Calculated properties

Task: estimate the BEEF-vdW on rev-vdW-DF2 geometries result for an ordered monolayer of the sulfonic acid C4H10O3S (R-SO3H → RSO3* + ½ H2, R = butyl) on bare RuAl(110) (3.19 molecules per nm², 2 per cell) (remark: not checked against measurements; r2SCAN+rVV10's magnetism here may be an artefact).
Answer: reaction energy per molecule (from the uncoated surface and the gas, negative if favourable) -1.44 eV and work function of the uncoated surface 4.91 eV

Q: What does harmonic transition-state theory on RPBE//rev-vdW-DF2 give for the reaction Ni(iPr-dad)2* → Ni(CH3CH(CH3)NCHCHNC(CH3)CH3)(iPr-dad)* + H* on Al/Ni-terminated NiAl(110) precovered with 4.9 C2H5 per nm² (1.64 nm² cell, iPr-dad: 1,4-diisopropyl-1,4-diazabutadiene) (remark: the barrier may be too high, as the path starts above the reactants' lowest state; may be too fast, as any rise to the separated fragments isn't counted)?
A: The log10 of the reaction probability per collision from the gas (300 °C, if the layer doesn't block it) is -35.4.

Task: estimate the r2SCAN meta-GGA result for an O atom (bonded to 2 In and 2 Ga; 2.81 Å from the defect) at interstitial H (charge -1; as H on metal; nearest metals In at 1.7 Å, Ga at 1.8 Å, Ga at 2.5 Å, Zn at 3.1 Å and Ga at 3.4 Å) in amorphous multicomponent oxide with In, Ga and Zn cations in a mole ratio of 1:2:1 (remark: such values missed their lab check; a learned potential made the glass; usually not the lowest form at this charge; includes a lasting rearrangement of the glass).
Answer: quadrupole coupling C_Q of ¹⁷O -1.82 MHz and field-gradient asymmetry η 0.27

Task: estimate the ωB97X-D3(BJ) result for gaseous Ti(vinyl)(NMe2)3 (name: tris(dimethylamido)(vinyl)titanium).
Answer: Hirshfeld charge on the Ti atom 0.48 e, Hirshfeld charge on the vinyl ligand -0.22 e and Hirshfeld charge on each dimethylamido ligand -0.08 e

Q: What does DFT (PBEsol) give for the band of the skeletal bend at Mo bonded to Cl, two O and S (one mode per cell) at the reacting site after the step S-H* + MoO2Cl2 → S-MoO2Cl* + HCl on zincblende ZnS(110) surface with one H<sub>2</sub>S adsorbed per surface Zn atom and 1/3 of the molecules dissociated to SH + H (cell area 1.2 nm²) (remark: the product may have lower forms)?
A: The harmonic wavenumber is 316 cm-1.

Q: What does r2SCAN meta-GGA give for an extra Ti atom in amorphous Si2N2O (charge +2, mean over cells' lowest sites) (remark: a learned potential made the glass; the guest binds to a flaw of the glass in some cells)?
A: The Bader charge of Ti is 1.88 e and the net spin moment is 0.7 μB.

Task: estimate the HSE06 hybrid DFT result for substitutional N on the P site paired with substitutional Be on the In site in zinc-blende indium phosphide [F-43m] (lowest-energy configuration for each charge state) (remark: the pair may not be bound).
Answer: lowest principal value of the elastic dipole (positive if it expands the crystal) (charge -1, Fermi level at the valence band top) -24.2 eV, middle principal value of the elastic dipole (positive if it expands the crystal) (charge -1, Fermi level at the valence band top) -20.9 eV and highest principal value of the elastic dipole (positive if it expands the crystal) (charge -1, Fermi level at the valence band top) -20.9 eV

Q: What does HSE06 ΔSCF give for an O atom (bonded to 3 Zn at 1.98 to 2.01 Å and 1 In at 2.22 Å; 3.4 Å from the defect's centre; 3.3 Å into the amorphous InGaZn4O7 from the interface) at an O vacancy with added N (charge -1; 0.9 Å into the amorphous InGaZn4O7 from the interface) in a stack of a-HfO<sub>2</sub>/a-InGaZn<sub>4</sub>O<sub>7</sub> stack (remark: atoms' shifts narrowly missed their lab check; one small model of the interface)?
A: The core-level O 1s binding-energy shift (relative to the mean line inside the amorphous InGaZn4O7 without the defect) is -0.27 eV.

Q: What does r2SCAN meta-GGA give for Ag at the Rh(111)/TiN(111) coincidence interface with Ti-terminated TiN (solute coverage 1 atom per 1.00 nm², 16:13 coincidence cell, 13.9° rotation, TiN strained -0.4% and -0.4%) (remark: not checked against measurements; an idealized interface, with no sites tried inside the TiN; the conductor would break within itself first)?
A: The free-surface segregation energy from a substitutional site in bulk Rh (negative if bound) (solute on the Rh fracture surface) is -1.14 eV.

Task: estimate the RPBE result for Al replacing Si at the coincidence heterointerface of the tetragonal polymorph of MoSi<sub>2</sub>, (110) face, and the N-terminated (111) face of TiN (solute coverage 1 atom per 0.71 nm², 4:9 coincidence cell, 0.1° rotation, TiN strained 0.9% and 0.6%) (remark: not checked against measurements; an idealized interface, with no sites tried inside the TiN).
Answer: segregation energy from a substitutional site in bulk MoSi2 (negative if bound) (most stable site) -0.66 eV

Task: estimate the LAK ΔSCF on r2SCAN geometries result for an O atom (bonded to 3 Zr at 2.10 to 2.26 Å and 1 Y at 2.25 Å; bonded to the added Y; 4.5 Å into the monoclinic ZrO2(010) from the electrode's outer plane) at Y on Zr's site (2.9 Å into the monoclinic ZrO2(010) from the electrode's outer plane) in a stack of metal-insulator-metal stack of monoclinic (010) ZrO<sub>2</sub> with (001) TiN electrodes and an additional oxygen dose of 5.5 × 10¹⁴ atoms/cm² (remark: atoms' shifts narrowly missed their lab check; one small model of the interface).
Answer: core-level O 1s binding-energy shift (relative to the same atom without the defect) -0.12 eV

Task: estimate the r2SCAN+rVV10 result for monoclinic (P21/c) ZrO2 with Sc on 6.25% of the cation sites and H on 3.12% of the anion sites (stress-free, one quasi-random Zr30Sc2O62H2 cell) (remark: not checked against measurements).
Answer: shortest edge of the pseudocubic cell 5.137 Å, middle edge of the pseudocubic cell 5.208 Å and longest edge of the pseudocubic cell 5.303 Å

Q: What does PBEsol ΔSCF on r2SCAN+rVV10 geometries give for an O atom (bonded to Mo; accepting an H bond from O) of intact adsorbed MoO2Cl2 on hydroxylated (001) surface of monoclinic HfO<sub>2</sub> with 7.6 bridging OH groups per nm² (surface coverage 0.95 nm⁻²) (remark: not checked against measurements)?
A: The core-level O 1s binding-energy shift (relative to O bonded to Mo in gaseous MoO2Cl2) is -1.90 eV.

Q: What does PBEsol on HSE06 geometries give for H at an interstitial site paired with substitutional Be on the B site in boron nitride [F-43m] (charge -1, spin 1/2, about C3v symmetry, nucleus: N with 4 B at 1.56 to 1.58 Å, 3.09 Å from the atom with the most spin, mean of 3 alike) (remark: this charge is never the stable one)?
A: The isotropic ¹⁴N hyperfine coupling a is 10.8 MHz, the axial ¹⁴N hyperfine coupling b (A∥ = a + 2b) is 0.20 MHz, the quadrupole coupling eQVzz/h of ¹⁴N is -0.06 MHz and the net spin on the atom (in its Voronoi cell) is 0.005 electrons.

Q: What does DFT (PBEsol) give for an ordered substitutional alloy with Si occupying 1/16 of the Mo sites in molybdenum [Im-3m] (uncharged Mo<sub>15</sub>Si ordered cell, symmetry Pm-3m, pulled along [100] under uniaxial stress)?
A: The true tensile stress (at 13.8% tensile strain) is 24.9 GPa and the true tensile stress (at 15% tensile strain) is 23.8 GPa.

Task: estimate the rev-vdW-DF2//r2SCAN+rVV10 result for clean In<sub>0.5</sub>Ga<sub>0.5</sub>As(110) with adsorbed N<sub>2</sub>O (not dissociated, surface concentration 0.69E14 cm-2) (remark: the same calculation in r2SCAN+rVV10 missed its lab check; the alloy is an ordered stand-in).
Answer: adsorption energy (negative if bound) -0.24 eV

Task: estimate the DLPNO-CCSD(T)/CBS//B3LYP-D4 plus ωB97M-V/SMD solvation result for the aqueous-phase silicon–carbon bond oxidation of Si(OH)F<sub>2</sub>-CH<sub>3</sub> (a model cluster for a low-dielectric-constant organosilicate) with H<sub>2</sub>O<sub>2</sub> as the oxidant (3 addl. explicit H2O, 1 M etchant, alt. path (not lowest found), stepwise oxidation) (remark: this method missed its lab check).
Answer: Gibbs energy barrier at 25 °C (largest rise from the reactants or any minimum reached first) 149.1 kJ/mol

Q: What does G0W0@ωB97X-D3(BJ)//ωB97X-D3(BJ) give for gaseous FeCpH (name: (cyclopentadienyl)hydridoiron) (remark: not checked against measurements)?
A: The binding energy of occupied level 13 (counted from the highest, with levels of like energy grouped) is 14.2 eV, the binding energy of occupied level 14 (counted from the highest, with levels of like energy grouped) is 14.2 eV, the binding energy of occupied level 15 (counted from the highest, with levels of like energy grouped) is 17.9 eV, the binding energy of occupied level 16 (counted from the highest, with levels of like energy grouped) is 18.3 eV, the binding energy of occupied level 17 (counted from the highest, with levels of like energy grouped) is 22.9 eV and the binding energy of occupied level 18 (counted from the highest, with levels of like energy grouped) is 27.4 eV.

Task: estimate the r2SCAN meta-GGA result for substitutional Zn on the Al site paired with substitutional F on the O site in alpha-alumina [R-3c] (lowest-energy configuration for each charge state) (remark: not checked against measurements).
Answer: lowest principal value of the elastic dipole (positive if it expands the crystal) (charge 0) 6.9 eV, middle principal value of the elastic dipole (positive if it expands the crystal) (charge 0) 9.7 eV and highest principal value of the elastic dipole (positive if it expands the crystal) (charge 0) 11.4 eV

Q: What does CCSD(T)//ωB97X-D3(BJ) give for the gas-phase dissociative electron attachment e⁻ + TaCl3(OEt) → TaCl2(OEt)⁻ + Cl (remark: not checked against measurements)?
A: The thermochemical threshold energy at 0 K is 3.36 eV.

Q: What does HSE06 on r2SCAN+rVV10 geometries give for rocksalt MgO with 4 Mg replaced by Zn in a supercell of 16 formula units (one quasi-random cell, stress-free, space group Fmm2) (remark: not checked against measurements)?
A: The computed band gap is 5.05 eV.

Task: estimate the HSE06 on r2SCAN+rVV10 geometries result for rock-salt GaN co-doped with 37.5 at.% Zn and 12.5 at.% Mo (cation basis) (zero pressure, one Ga<sub>24</sub>Zn<sub>18</sub>Mo<sub>6</sub>N<sub>48</sub> SQS) (remark: the same calculation in r2SCAN+rVV10 missed its lab check; a structure wasn't relaxed in its final electronic state; a structure has almost no gap, so the k-mesh may be too coarse).
Answer: energy relative to the wurtzite phase 534.6 meV per formula unit

Task: estimate the r2SCAN meta-GGA result for a Zn atom (bonded to 4 O; 3.26 Å from the defect) at interstitial H (charge +1; as a hydroxyl; nearest metals Zn at 2.4 Å, Ga at 2.4 Å, In at 2.4 Å, Zn at 2.6 Å and In at 2.7 Å) in amorphous multicomponent oxide with In, Ga and Zn cations in a mole ratio of 2:1:3 (remark: such values missed their lab check; a learned potential made the glass; includes a lasting rearrangement of the glass).
Answer: quadrupole coupling C_Q of ⁶⁷Zn 9.6 MHz and field-gradient asymmetry η 0.80

Task: estimate the ωB97M-V without VV10//ωB97X-D3(BJ) result for gaseous CoCp(C2Me2)(CO) (name: (2-butyne)(carbonyl)(cyclopentadienyl)cobalt).
Answer: dipole moment 1.43 D